Relaxed structures from a DFT study of an Al vacancy near the interface of pseudomorphic Al0.25Ga0.75N on GaN(0001)

They can include metastable forms and reference structures, such as a clean host or a free molecule. Learned potentials proposed many of the starting structures, and made any amorphous part.

A periodic cell (Al19Ga140N160, charge +1), relaxed in HSE06:
319
Lattice="12.7344 0 0 0 11.0283 0 0 0 25.7721" pbc="T T T"
N -0.001 1.841 0.716
N 3.183 1.838 0.673
N 6.366 1.84 0.719
N 9.55 1.838 0.674
N 1.589 4.594 0.717
N 4.776 4.593 0.72
N 7.957 4.593 0.72
N 11.144 4.594 0.717
N -0.001 7.352 0.674
N 3.182 7.355 0.72
N 6.367 7.352 0.666
N 9.551 7.355 0.72
N 1.592 10.108 0.718
N 4.772 10.109 0.72
N 7.961 10.109 0.72
N 11.14 10.108 0.718
Ga 1.595 0.922 1.346
Ga 4.769 0.923 1.348
Ga 7.964 0.923 1.348
Ga 11.138 0.922 1.346
Ga 3.181 3.67 1.347
Ga 9.552 3.67 1.347
Ga 1.585 6.435 1.347
Ga 4.78 6.436 1.345
Ga 7.953 6.436 1.345
Ga 11.148 6.435 1.347
Ga -0.001 9.185 1.347
Ga 6.366 9.184 1.345
Ga -0.001 3.676 1.358
Ga 6.366 3.675 1.361
Ga 3.181 9.191 1.361
Ga 9.551 9.191 1.361
N 1.593 0.92 3.298
N 4.772 0.92 3.3
N 7.96 0.92 3.3
N 11.14 0.92 3.298
N -0.001 3.676 3.306
N 3.182 3.674 3.299
N 6.366 3.676 3.307
N 9.55 3.674 3.299
N 1.589 6.434 3.299
N 4.777 6.434 3.297
N 7.955 6.434 3.297
N 11.143 6.434 3.299
N -0.001 9.188 3.299
N 3.183 9.19 3.307
N 6.366 9.187 3.297
N 9.55 9.19 3.307
Ga -0.001 1.837 3.937
Ga 3.182 1.838 3.941
Ga 6.366 1.837 3.938
Ga 9.55 1.838 3.941
Ga 1.591 4.595 3.937
Ga 4.773 4.596 3.937
Ga 7.959 4.596 3.937
Ga 11.141 4.595 3.937
Ga -0.001 7.352 3.941
Ga 3.183 7.351 3.937
Ga 6.366 7.352 3.94
Ga 9.55 7.351 3.937
Ga 1.59 10.11 3.937
Ga 4.776 10.109 3.937
Ga 7.957 10.109 3.937
Ga 11.143 10.11 3.937
N -0.001 1.838 5.89
N 3.183 1.838 5.893
N 6.366 1.838 5.892
N 9.55 1.838 5.893
N 1.591 4.595 5.891
N 4.774 4.596 5.891
N 7.958 4.596 5.891
N 11.141 4.595 5.891
N -0.001 7.352 5.893
N 3.183 7.352 5.891
N 6.366 7.352 5.893
N 9.549 7.352 5.891
N 1.591 10.109 5.891
N 4.775 10.109 5.891
N 7.957 10.109 5.891
N 11.142 10.109 5.891
Ga 1.59 0.919 6.526
Ga 4.774 0.918 6.526
Ga 7.958 0.918 6.526
Ga 11.142 0.919 6.526
Ga -0.001 3.676 6.525
Ga 3.182 3.676 6.526
Ga 6.366 3.676 6.526
Ga 9.55 3.676 6.526
Ga 1.591 6.433 6.526
Ga 4.774 6.433 6.526
Ga 7.958 6.433 6.526
Ga 11.141 6.433 6.526
Ga -0.001 9.191 6.525
Ga 3.183 9.19 6.526
Ga 6.366 9.19 6.526
Ga 9.55 9.19 6.526
N 1.59 0.919 8.48
N 4.774 0.918 8.481
N 7.958 0.918 8.481
N 11.142 0.919 8.48
N 3.182 3.676 8.481
N 6.366 3.676 8.484
N 9.549 3.676 8.481
N 12.733 3.676 8.482
N 1.591 6.433 8.481
N 4.774 6.433 8.482
N 7.957 6.433 8.482
N 11.141 6.433 8.481
N 3.182 9.19 8.484
N 6.366 9.19 8.482
N 9.549 9.19 8.484
N 12.733 9.19 8.48
Ga 3.182 1.838 9.111
Ga 6.366 1.836 9.112
Ga 9.55 1.838 9.111
Ga 12.733 1.837 9.114
Ga 1.591 4.595 9.113
Ga 4.773 4.596 9.114
Ga 7.959 4.596 9.114
Ga 11.141 4.595 9.113
Ga 3.182 7.35 9.114
Ga 6.366 7.352 9.113
Ga 9.55 7.35 9.114
Ga 12.733 7.353 9.11
Ga 1.589 10.11 9.113
Ga 4.775 10.11 9.114
Ga 7.957 10.11 9.114
Ga 11.143 10.11 9.113
N 3.181 1.837 11.066
N 6.366 1.834 11.07
N 9.55 1.838 11.066
N 12.733 1.836 11.073
N 1.592 4.596 11.072
N 4.771 4.596 11.074
N 7.961 4.596 11.074
N 11.14 4.596 11.072
N 3.182 7.349 11.074
N 9.55 7.349 11.074
N 6.366 7.352 11.071
N 12.733 7.353 11.066
N 1.587 10.111 11.071
N 4.777 10.111 11.074
N 7.955 10.111 11.074
N 11.145 10.111 11.071
Ga 1.591 0.92 11.705
Ga 4.771 0.922 11.702
Ga 7.96 0.922 11.702
Ga 11.14 0.92 11.705
Ga 3.18 3.673 11.702
Ga 6.366 3.674 11.689
Ga 9.552 3.673 11.703
Ga 12.733 3.676 11.694
Ga 1.587 6.433 11.702
Ga 4.775 6.434 11.704
Ga 7.956 6.434 11.704
Ga 11.145 6.433 11.702
Ga 3.18 9.191 11.689
Ga 6.366 9.188 11.704
Ga 9.552 9.191 11.689
Ga 12.733 9.188 11.704
N 6.366 3.671 13.64
N 12.733 3.676 13.646
N 3.178 9.192 13.639
N 9.553 9.192 13.64
N 1.619 0.936 13.669
N 4.743 0.939 13.667
N 7.988 0.939 13.667
N 11.112 0.936 13.669
N 3.179 3.64 13.667
N 9.552 3.64 13.667
N 1.558 6.449 13.666
N 4.803 6.45 13.674
N 7.928 6.449 13.675
N 11.173 6.449 13.667
N 6.365 9.156 13.675
N 12.733 9.155 13.669
Al 3.179 1.838 14.264
Ga 6.366 1.837 14.278
Al 9.552 1.837 14.264
Ga 12.733 1.841 14.28
Ga 1.587 4.594 14.279
Ga 4.774 4.585 14.267
Ga 7.957 4.585 14.268
Ga 11.144 4.594 14.279
Ga 3.174 7.357 14.267
Al 6.366 7.352 14.255
Ga 9.557 7.357 14.268
Al 12.733 7.353 14.264
Ga 1.589 10.11 14.278
Ga 4.765 10.113 14.267
Ga 7.966 10.113 14.268
Ga 11.142 10.11 14.279
N 3.179 1.837 16.164
N 9.552 1.837 16.164
N 6.366 1.868 16.242
N 12.733 1.875 16.241
N 1.56 4.579 16.241
N 4.806 4.567 16.229
N 7.926 4.567 16.229
N 11.171 4.58 16.242
N 3.175 7.393 16.228
N 6.365 7.351 16.181
N 9.555 7.392 16.229
N 12.733 7.354 16.163
N 1.619 10.093 16.241
N 4.735 10.094 16.229
N 7.996 10.094 16.23
N 11.112 10.093 16.241
Ga 1.594 0.924 16.838
Ga 4.762 0.924 16.835
Ga 7.969 0.924 16.835
Ga 11.137 0.923 16.838
Ga 3.178 3.665 16.835
Al 6.366 3.67 16.83
Ga 9.553 3.665 16.835
Al 12.733 3.677 16.837
Ga 1.58 6.438 16.835
Ga 4.772 6.431 16.781
Ga 7.958 6.431 16.783
Ga 11.151 6.438 16.835
Al 3.177 9.192 16.83
Ga 6.365 9.19 16.783
Al 9.553 9.192 16.83
Ga 12.733 9.183 16.838
N 6.366 3.667 18.733
N 12.733 3.676 18.733
N 4.548 6.302 18.711
N 8.181 6.301 18.715
N 3.173 9.195 18.733
N 9.557 9.194 18.734
N 6.364 9.452 18.716
N 1.616 0.936 18.801
N 11.115 0.935 18.801
N 4.729 0.955 18.8
N 8.002 0.955 18.8
N 3.166 3.626 18.798
N 9.566 3.626 18.799
N 1.542 6.451 18.798
N 11.189 6.45 18.799
N 12.733 9.152 18.801
Al 3.164 1.836 19.408
Ga 6.366 1.831 19.41
Al 9.568 1.836 19.409
Ga 12.733 1.849 19.408
Ga 4.776 4.519 19.432
Ga 7.956 4.517 19.434
Ga 1.578 4.592 19.408
Ga 11.154 4.591 19.408
Ga 3.122 7.393 19.433
Ga 9.61 7.393 19.434
Al 12.733 7.357 19.408
Ga 1.581 10.113 19.41
Ga 4.705 10.142 19.434
Ga 8.026 10.141 19.434
Ga 11.15 10.113 19.41
N 3.178 1.837 21.297
N 9.555 1.837 21.298
N 0 7.355 21.297
N -0.001 1.875 21.366
N 6.366 1.875 21.368
N 1.558 4.578 21.366
N 4.805 4.564 21.373
N 7.928 4.564 21.374
N 11.175 4.578 21.367
N 3.174 7.394 21.373
N 9.56 7.394 21.375
N 1.623 10.09 21.368
N 4.733 10.098 21.375
N 8 10.098 21.375
N 11.11 10.09 21.368
N 6.369 7.353 21.569
Ga 1.593 0.922 21.979
Ga 4.76 0.937 21.985
Ga 7.972 0.937 21.985
Ga 11.139 0.922 21.98
Al -0.001 3.674 21.977
Ga 3.168 3.659 21.983
Al 6.366 3.67 21.992
Ga 9.564 3.658 21.984
Ga 1.571 6.434 21.984
Ga 4.728 6.406 21.989
Ga 8.007 6.405 21.991
Ga 11.163 6.434 21.984
Ga -0.001 9.182 21.981
Al 3.175 9.194 21.992
Ga 6.367 9.246 21.992
Al 9.557 9.194 21.993
N 1.625 0.939 23.931
N 4.739 0.941 23.933
N 7.994 0.941 23.933
N 11.108 0.938 23.931
N 3.181 3.636 23.932
N 9.552 3.635 23.933
N -0.001 3.676 23.867
N 6.366 3.675 23.875
N 4.801 6.448 23.938
N 7.933 6.447 23.94
N 1.555 6.453 23.933
N 11.178 6.453 23.933
N -0.001 9.15 23.932
N 3.182 9.191 23.876
N 6.366 9.162 23.94
N 9.551 9.191 23.876
Ga -0.001 1.844 24.54
Ga 6.366 1.841 24.546
Ga 1.584 4.592 24.543
Ga 4.777 4.585 24.548
Ga 7.956 4.584 24.549
Ga 11.149 4.592 24.543
Ga 3.175 7.36 24.548
Al 6.367 7.352 24.542
Ga 9.558 7.36 24.549
Ga 1.592 10.109 24.544
Ga 4.763 10.112 24.549
Ga 7.969 10.112 24.549
Ga 11.141 10.109 24.544
Al 3.179 1.838 24.552
Al 9.553 1.838 24.552
Al 0 7.354 24.552

A periodic cell (Al19Ga140N160, charge +1, net moment 4 μB), relaxed in HSE06:
319
Lattice="12.7344 0 0 0 11.0283 0 0 0 25.7721" pbc="T T T"
N -0.001 1.84 0.716
N 3.182 1.837 0.674
N 6.366 1.839 0.719
N 9.55 1.837 0.674
N 1.589 4.594 0.717
N 4.776 4.592 0.721
N 7.956 4.592 0.721
N 11.144 4.594 0.717
N -0.001 7.352 0.674
N 3.181 7.354 0.721
N 6.366 7.352 0.666
N 9.551 7.354 0.721
N 1.592 10.108 0.718
N 4.771 10.108 0.721
N 7.961 10.108 0.721
N 11.14 10.108 0.718
Ga 1.595 0.922 1.346
Ga 4.768 0.922 1.349
Ga 7.963 0.922 1.349
Ga 11.137 0.922 1.346
Ga 3.18 3.669 1.347
Ga 9.551 3.669 1.347
Ga 1.584 6.435 1.348
Ga 4.78 6.436 1.345
Ga 7.952 6.436 1.345
Ga 11.148 6.435 1.348
Ga -0.001 9.184 1.347
Ga 6.366 9.183 1.345
Ga 6.366 3.674 1.362
Ga 12.733 3.675 1.359
Ga 3.181 9.19 1.361
Ga 9.551 9.19 1.361
N 1.592 0.919 3.298
N 4.772 0.92 3.3
N 7.959 0.92 3.3
N 11.139 0.919 3.298
N 3.182 3.673 3.299
N 6.366 3.675 3.308
N 9.55 3.673 3.299
N 12.733 3.675 3.306
N 1.589 6.433 3.299
N 4.776 6.434 3.297
N 7.955 6.434 3.297
N 11.143 6.433 3.299
N 3.182 9.19 3.307
N 6.366 9.187 3.297
N 9.55 9.19 3.307
N 12.733 9.187 3.299
Ga -0.001 1.836 3.937
Ga 3.182 1.837 3.941
Ga 6.366 1.836 3.938
Ga 9.55 1.837 3.941
Ga 1.591 4.595 3.938
Ga 4.773 4.595 3.937
Ga 7.959 4.595 3.937
Ga 11.141 4.595 3.938
Ga -0.001 7.352 3.941
Ga 3.183 7.35 3.937
Ga 6.366 7.351 3.94
Ga 9.549 7.35 3.937
Ga 1.59 10.109 3.937
Ga 4.775 10.109 3.937
Ga 7.957 10.109 3.937
Ga 11.143 10.109 3.937
N -0.001 1.837 5.89
N 3.183 1.837 5.893
N 6.366 1.837 5.892
N 9.55 1.838 5.893
N 1.591 4.595 5.891
N 4.774 4.595 5.891
N 7.958 4.595 5.891
N 11.141 4.595 5.891
N -0.001 7.351 5.893
N 3.183 7.351 5.891
N 6.366 7.351 5.893
N 9.549 7.351 5.891
N 1.591 10.109 5.891
N 4.775 10.108 5.891
N 7.957 10.108 5.891
N 11.142 10.109 5.891
Ga 1.59 0.918 6.525
Ga 4.774 0.918 6.526
Ga 7.958 0.918 6.526
Ga 11.142 0.918 6.525
Ga -0.001 3.675 6.525
Ga 3.182 3.676 6.526
Ga 6.366 3.676 6.526
Ga 9.55 3.676 6.526
Ga 1.591 6.432 6.526
Ga 4.774 6.432 6.526
Ga 7.958 6.432 6.526
Ga 11.141 6.432 6.526
Ga -0.001 9.19 6.525
Ga 3.182 9.189 6.526
Ga 6.366 9.19 6.526
Ga 9.55 9.189 6.526
N 1.59 0.918 8.48
N 4.774 0.918 8.48
N 7.958 0.918 8.48
N 11.142 0.918 8.48
N 3.182 3.676 8.481
N 6.366 3.676 8.484
N 9.549 3.676 8.481
N 12.733 3.675 8.482
N 1.591 6.432 8.481
N 4.774 6.432 8.482
N 7.957 6.433 8.482
N 11.141 6.432 8.481
N -0.001 9.19 8.479
N 3.182 9.189 8.484
N 6.366 9.189 8.482
N 9.549 9.189 8.484
Ga -0.001 1.836 9.114
Ga 3.182 1.837 9.11
Ga 6.366 1.836 9.111
Ga 9.55 1.837 9.11
Ga 1.591 4.595 9.113
Ga 4.773 4.595 9.114
Ga 7.959 4.595 9.114
Ga 11.141 4.595 9.113
Ga 3.182 7.35 9.114
Ga 9.55 7.35 9.114
Ga -0.001 7.352 9.11
Ga 6.366 7.351 9.112
Ga 1.589 10.11 9.112
Ga 4.775 10.109 9.114
Ga 7.957 10.109 9.114
Ga 11.143 10.11 9.112
N -0.001 1.835 11.072
N 3.182 1.837 11.066
N 6.366 1.834 11.069
N 9.551 1.837 11.066
N 1.592 4.595 11.071
N 4.771 4.596 11.074
N 7.961 4.596 11.073
N 11.14 4.595 11.071
N 3.183 7.348 11.073
N 9.55 7.348 11.073
N -0.001 7.352 11.066
N 6.366 7.351 11.071
N 1.587 10.111 11.07
N 4.777 10.11 11.073
N 7.955 10.11 11.073
N 11.145 10.111 11.07
Ga 1.591 0.919 11.704
Ga 4.772 0.921 11.701
Ga 7.96 0.921 11.701
Ga 11.14 0.919 11.704
Ga 3.18 3.672 11.702
Ga 6.366 3.673 11.688
Ga 9.552 3.672 11.702
Ga 12.733 3.675 11.694
Ga 1.587 6.433 11.702
Ga 4.775 6.433 11.704
Ga 7.957 6.433 11.704
Ga 11.145 6.433 11.702
Ga -0.001 9.188 11.704
Ga 3.18 9.191 11.688
Ga 6.366 9.188 11.704
Ga 9.552 9.191 11.688
N 6.366 3.671 13.639
N 12.733 3.676 13.645
N 3.178 9.192 13.639
N 9.553 9.192 13.639
N 1.619 0.936 13.668
N 4.743 0.939 13.666
N 7.989 0.939 13.666
N 11.113 0.935 13.668
N 3.179 3.639 13.666
N 9.553 3.639 13.666
N 1.558 6.448 13.666
N 4.804 6.449 13.675
N 7.928 6.449 13.674
N 11.174 6.449 13.666
N 6.366 9.155 13.675
N 12.733 9.155 13.668
Ga -0.001 1.84 14.28
Al 3.179 1.837 14.264
Ga 6.366 1.836 14.277
Al 9.553 1.837 14.264
Ga 1.588 4.594 14.278
Ga 4.774 4.584 14.267
Ga 7.958 4.584 14.267
Ga 11.144 4.594 14.278
Al -0.001 7.352 14.263
Ga 3.174 7.357 14.266
Al 6.366 7.351 14.255
Ga 9.558 7.357 14.266
Ga 1.589 10.109 14.278
Ga 4.765 10.112 14.266
Ga 7.967 10.113 14.266
Ga 11.143 10.109 14.278
N 3.18 1.837 16.163
N 9.553 1.837 16.163
N -0.001 1.875 16.241
N 6.366 1.867 16.242
N 1.561 4.579 16.241
N 4.806 4.566 16.228
N 7.926 4.566 16.228
N 11.171 4.579 16.241
N -0.001 7.354 16.163
N 3.176 7.393 16.227
N 6.366 7.351 16.183
N 9.557 7.393 16.227
N 1.619 10.092 16.241
N 4.734 10.094 16.228
N 7.997 10.094 16.227
N 11.113 10.092 16.241
Ga 1.594 0.923 16.838
Ga 4.762 0.924 16.834
Ga 7.97 0.924 16.834
Ga 11.138 0.923 16.838
Ga 3.178 3.664 16.835
Al 6.366 3.67 16.829
Ga 9.553 3.664 16.835
Al 12.733 3.676 16.836
Ga 1.58 6.438 16.834
Ga 4.771 6.43 16.78
Ga 7.961 6.43 16.781
Ga 11.152 6.438 16.834
Al 3.178 9.192 16.829
Ga 6.366 9.193 16.781
Al 9.554 9.192 16.829
Ga 12.733 9.182 16.837
N -0.001 3.675 18.733
N 6.366 3.667 18.733
N 4.541 6.297 18.71
N 8.191 6.296 18.71
N 3.174 9.194 18.733
N 9.557 9.194 18.733
N 6.365 9.463 18.71
N 1.616 0.934 18.801
N 11.116 0.934 18.801
N 4.729 0.956 18.8
N 8.003 0.957 18.799
N 3.165 3.624 18.798
N 9.567 3.625 18.798
N 1.541 6.45 18.798
N 11.191 6.45 18.798
N 12.733 9.151 18.801
Ga -0.001 1.848 19.408
Al 3.163 1.836 19.408
Ga 6.366 1.831 19.409
Al 9.569 1.836 19.408
Ga 4.774 4.517 19.433
Ga 7.957 4.516 19.433
Ga 1.577 4.591 19.407
Ga 11.155 4.591 19.407
Al -0.001 7.356 19.408
Ga 3.119 7.392 19.434
Ga 9.612 7.392 19.433
Ga 1.581 10.113 19.41
Ga 4.704 10.143 19.434
Ga 8.027 10.143 19.433
Ga 11.15 10.113 19.41
N 3.177 1.836 21.298
N 9.555 1.836 21.298
N -0.001 7.354 21.298
N -0.001 1.875 21.366
N 6.366 1.874 21.368
N 1.557 4.577 21.366
N 4.804 4.564 21.374
N 7.928 4.564 21.374
N 11.175 4.578 21.367
N 3.173 7.393 21.374
N 9.559 7.393 21.374
N 1.622 10.089 21.368
N 4.732 10.097 21.374
N 7.999 10.097 21.374
N 11.109 10.089 21.368
N 6.366 7.351 21.58
Ga 1.593 0.921 21.98
Ga 4.76 0.937 21.985
Ga 7.972 0.937 21.985
Ga 11.139 0.921 21.98
Ga 3.168 3.658 21.984
Al 6.366 3.67 21.992
Ga 9.564 3.658 21.984
Al 12.733 3.674 21.977
Ga 1.57 6.433 21.984
Ga 4.726 6.404 21.993
Ga 8.005 6.404 21.993
Ga 11.162 6.433 21.984
Al 3.175 9.193 21.993
Ga 6.366 9.245 21.993
Al 9.556 9.193 21.993
Ga 12.733 9.182 21.981
N 1.624 0.938 23.931
N 4.739 0.94 23.934
N 7.993 0.941 23.934
N 11.108 0.937 23.931
N 3.18 3.635 23.933
N 9.552 3.635 23.933
N 6.366 3.674 23.876
N 12.733 3.676 23.867
N 4.799 6.447 23.941
N 7.933 6.446 23.942
N 1.554 6.452 23.933
N 11.177 6.452 23.933
N 12.733 9.15 23.932
N 3.181 9.19 23.876
N 6.366 9.161 23.942
N 9.55 9.19 23.876
Ga -0.001 1.843 24.54
Ga 6.366 1.841 24.547
Ga 1.583 4.591 24.543
Ga 4.776 4.583 24.549
Ga 7.956 4.583 24.55
Ga 11.148 4.591 24.543
Ga 3.174 7.359 24.55
Al 6.366 7.351 24.542
Ga 9.558 7.359 24.55
Ga 1.592 10.108 24.544
Ga 7.969 10.111 24.55
Ga 11.14 10.108 24.544
Al 3.179 1.837 24.552
Al 9.553 1.837 24.552
Al -0.001 7.353 24.552
Ga 4.763 10.111 24.55

A periodic cell (Al19Ga140N160, net moment 3 μB), relaxed in HSE06:
319
Lattice="12.7344 0 0 0 11.0283 0 0 0 25.7721" pbc="T T T"
N 3.182 1.838 0.672
N 6.366 1.839 0.717
N 9.55 1.838 0.672
N 12.733 1.84 0.716
N 1.588 4.594 0.716
N 4.776 4.593 0.715
N 7.956 4.593 0.715
N 11.143 4.594 0.716
N 3.181 7.354 0.716
N 6.366 7.352 0.657
N 9.55 7.354 0.716
N 12.733 7.352 0.673
N 1.592 10.108 0.717
N 4.771 10.108 0.716
N 7.96 10.108 0.716
N 11.14 10.108 0.717
Ga 1.595 0.922 1.34
Ga 4.769 0.921 1.34
Ga 7.963 0.921 1.339
Ga 11.137 0.922 1.34
Ga 3.182 3.67 1.339
Ga 9.55 3.67 1.339
Ga 1.586 6.435 1.339
Ga 4.781 6.437 1.333
Ga 7.951 6.437 1.333
Ga 11.146 6.435 1.339
Ga 6.366 9.182 1.333
Ga 12.733 9.184 1.341
Ga 6.366 3.676 1.351
Ga 12.733 3.676 1.353
Ga 3.182 9.19 1.352
Ga 9.549 9.19 1.352
N 1.592 0.92 3.296
N 4.772 0.92 3.296
N 7.959 0.92 3.296
N 11.139 0.92 3.296
N 3.182 3.674 3.296
N 6.366 3.676 3.303
N 9.549 3.674 3.296
N 12.733 3.676 3.304
N 1.588 6.434 3.296
N 4.776 6.434 3.292
N 7.955 6.434 3.292
N 11.143 6.434 3.296
N 3.182 9.19 3.303
N 6.366 9.187 3.292
N 9.549 9.19 3.303
N 12.733 9.188 3.297
Ga 3.182 1.838 3.936
Ga 6.366 1.837 3.932
Ga 9.549 1.838 3.935
Ga 12.733 1.837 3.933
Ga 1.591 4.595 3.932
Ga 4.773 4.596 3.93
Ga 7.958 4.596 3.93
Ga 11.14 4.595 3.932
Ga 3.183 7.35 3.931
Ga 6.366 7.352 3.933
Ga 9.549 7.35 3.931
Ga 12.733 7.352 3.936
Ga 1.59 10.109 3.932
Ga 4.776 10.109 3.931
Ga 7.956 10.109 3.93
Ga 11.142 10.109 3.932
N 3.182 1.838 5.89
N 6.366 1.837 5.888
N 9.55 1.838 5.89
N 12.733 1.837 5.888
N 1.591 4.595 5.888
N 4.774 4.595 5.887
N 7.958 4.595 5.887
N 11.141 4.595 5.888
N -0.001 7.352 5.89
N 3.183 7.351 5.887
N 6.366 7.352 5.888
N 9.549 7.351 5.887
N 1.59 10.109 5.888
N 4.775 10.109 5.887
N 7.957 10.109 5.887
N 11.142 10.109 5.888
Ga 1.59 0.918 6.524
Ga 4.774 0.918 6.523
Ga 7.957 0.918 6.523
Ga 11.142 0.918 6.524
Ga 3.182 3.676 6.524
Ga 6.366 3.676 6.523
Ga 9.549 3.676 6.524
Ga 12.733 3.676 6.524
Ga 1.591 6.432 6.524
Ga 4.774 6.432 6.523
Ga 7.958 6.432 6.523
Ga 11.141 6.432 6.524
Ga 3.182 9.19 6.523
Ga 6.366 9.19 6.523
Ga 9.549 9.19 6.523
Ga 12.733 9.19 6.524
N 1.59 0.919 8.479
N 4.774 0.918 8.478
N 7.957 0.918 8.478
N 11.142 0.919 8.479
N 3.182 3.676 8.479
N 6.366 3.676 8.481
N 9.549 3.676 8.479
N 12.733 3.675 8.481
N 1.59 6.432 8.479
N 4.774 6.432 8.479
N 7.958 6.432 8.479
N 11.141 6.432 8.479
N 3.182 9.19 8.481
N 6.366 9.19 8.478
N 9.549 9.19 8.481
N 12.733 9.19 8.479
Ga 3.182 1.837 9.113
Ga 6.366 1.836 9.114
Ga 9.55 1.837 9.113
Ga 12.733 1.836 9.117
Ga 1.591 4.595 9.116
Ga 4.773 4.595 9.115
Ga 7.959 4.595 9.115
Ga 11.14 4.595 9.116
Ga 3.182 7.35 9.115
Ga 6.366 7.351 9.113
Ga 9.55 7.35 9.115
Ga 12.733 7.352 9.113
Ga 1.589 10.11 9.115
Ga 4.775 10.109 9.115
Ga 7.956 10.109 9.115
Ga 11.143 10.11 9.115
N -0.001 1.835 11.073
N 3.182 1.837 11.066
N 6.366 1.834 11.07
N 9.55 1.837 11.066
N 1.592 4.596 11.072
N 4.771 4.596 11.072
N 7.96 4.595 11.072
N 11.139 4.596 11.072
N 3.182 7.349 11.072
N 9.55 7.349 11.071
N -0.001 7.352 11.066
N 6.366 7.351 11.067
N 1.587 10.111 11.071
N 4.777 10.11 11.071
N 7.955 10.11 11.071
N 11.145 10.111 11.071
Ga 1.592 0.92 11.711
Ga 4.772 0.92 11.709
Ga 7.96 0.92 11.709
Ga 11.139 0.92 11.711
Ga 3.181 3.673 11.71
Ga 6.366 3.674 11.696
Ga 9.55 3.673 11.71
Ga 12.733 3.676 11.7
Ga 1.588 6.433 11.709
Ga 4.776 6.433 11.709
Ga 7.956 6.433 11.709
Ga 11.144 6.433 11.709
Ga 3.181 9.19 11.695
Ga 6.366 9.188 11.708
Ga 9.55 9.19 11.695
Ga 12.733 9.188 11.71
N 6.366 3.672 13.642
N 12.733 3.676 13.649
N 3.18 9.191 13.642
N 9.551 9.191 13.642
N 1.62 0.936 13.671
N 4.743 0.937 13.669
N 7.988 0.937 13.669
N 11.112 0.936 13.671
N 3.18 3.64 13.669
N 9.551 3.64 13.669
N 1.559 6.449 13.669
N 4.804 6.449 13.67
N 7.928 6.449 13.67
N 11.172 6.45 13.669
N 6.366 9.155 13.67
N 12.733 9.155 13.67
Al 3.182 1.837 14.274
Ga 6.366 1.837 14.288
Al 9.55 1.838 14.274
Ga 12.733 1.84 14.289
Ga 1.589 4.594 14.289
Ga 4.776 4.589 14.282
Ga 7.956 4.589 14.283
Ga 11.142 4.594 14.289
Ga 3.179 7.355 14.282
Al 6.366 7.351 14.265
Ga 9.552 7.355 14.282
Al 12.733 7.352 14.274
Ga 1.591 10.108 14.287
Ga 4.769 10.109 14.282
Ga 7.963 10.109 14.282
Ga 11.14 10.108 14.287
N 3.182 1.837 16.169
N 9.55 1.837 16.169
N 6.366 1.866 16.246
N 12.733 1.875 16.245
N 1.562 4.579 16.246
N 4.808 4.571 16.235
N 7.924 4.571 16.235
N 11.17 4.58 16.246
N 3.18 7.392 16.235
N 6.366 7.351 16.169
N 9.552 7.392 16.235
N 12.733 7.353 16.168
N 1.619 10.093 16.244
N 4.738 10.09 16.235
N 7.993 10.09 16.234
N 11.112 10.093 16.244
Ga 1.597 0.924 16.847
Ga 4.765 0.918 16.849
Ga 7.967 0.918 16.849
Ga 11.134 0.924 16.847
Ga 3.185 3.668 16.849
Al 6.366 3.671 16.841
Ga 9.547 3.668 16.849
Al 12.733 3.679 16.845
Ga 1.585 6.44 16.849
Ga 4.786 6.439 16.827
Ga 7.945 6.438 16.829
Ga 11.146 6.44 16.849
Al 3.18 9.19 16.841
Ga 6.366 9.175 16.828
Al 9.55 9.19 16.84
Ga 12.733 9.182 16.847
N 6.366 3.662 18.738
N 12.733 3.678 18.739
N 4.598 6.329 18.738
N 8.13 6.331 18.739
N 3.171 9.195 18.737
N 9.559 9.195 18.737
N 6.365 9.392 18.739
N 1.616 0.936 18.806
N 4.729 0.948 18.807
N 8.002 0.949 18.807
N 11.115 0.936 18.806
N 3.171 3.625 18.807
N 9.561 3.627 18.807
N 1.544 6.454 18.806
N 11.187 6.455 18.806
N 12.732 9.154 18.806
Al 3.17 1.836 19.412
Ga 6.366 1.831 19.41
Al 9.561 1.836 19.412
Ga 12.733 1.85 19.411
Ga 1.583 4.595 19.409
Ga 4.785 4.55 19.428
Ga 7.945 4.553 19.428
Ga 11.147 4.596 19.409
Ga 3.155 7.383 19.429
Ga 9.574 7.383 19.429
Al 12.732 7.356 19.412
Ga 1.588 10.11 19.413
Ga 4.731 10.116 19.43
Ga 7.999 10.116 19.429
Ga 11.143 10.11 19.413
N 3.177 1.836 21.303
N 9.555 1.837 21.303
N 12.733 7.355 21.303
N 6.366 1.872 21.371
N 12.733 1.876 21.371
N 1.557 4.578 21.37
N 4.803 4.562 21.376
N 7.928 4.562 21.376
N 11.174 4.578 21.37
N 3.171 7.394 21.377
N 9.56 7.394 21.377
N 1.621 10.091 21.372
N 4.731 10.097 21.377
N 8 10.098 21.377
N 11.11 10.091 21.372
N 6.366 7.351 21.5
Ga 1.595 0.922 21.977
Ga 4.762 0.929 21.978
Ga 7.969 0.93 21.978
Ga 11.137 0.922 21.977
Ga 3.174 3.662 21.978
Al 6.366 3.671 21.984
Ga 9.557 3.663 21.977
Al 12.733 3.676 21.974
Ga 1.576 6.436 21.978
Ga 4.755 6.421 21.961
Ga 7.976 6.421 21.96
Ga 11.155 6.436 21.978
Al 3.178 9.192 21.986
Ga 6.365 9.212 21.961
Al 9.553 9.192 21.985
Ga 12.733 9.182 21.978
N 1.623 0.938 23.933
N 4.738 0.941 23.934
N 7.993 0.941 23.934
N 11.108 0.938 23.933
N 3.179 3.634 23.933
N 9.552 3.635 23.933
N 6.365 3.674 23.874
N 12.733 3.676 23.869
N 4.798 6.447 23.931
N 7.933 6.447 23.931
N 1.554 6.452 23.934
N 11.178 6.452 23.934
N 3.18 9.191 23.875
N 6.366 9.162 23.931
N 9.551 9.191 23.875
N 12.733 9.15 23.934
Al 3.18 1.838 24.546
Ga 6.366 1.842 24.537
Al 9.551 1.838 24.546
Ga 12.733 1.843 24.535
Ga 1.585 4.592 24.536
Ga 4.776 4.59 24.535
Ga 7.955 4.59 24.535
Ga 11.147 4.592 24.535
Ga 3.18 7.356 24.536
Al 6.366 7.352 24.521
Ga 9.552 7.356 24.536
Al 12.733 7.352 24.546
Ga 1.593 10.107 24.538
Ga 4.768 10.109 24.536
Ga 7.963 10.109 24.536
Ga 11.138 10.107 24.538
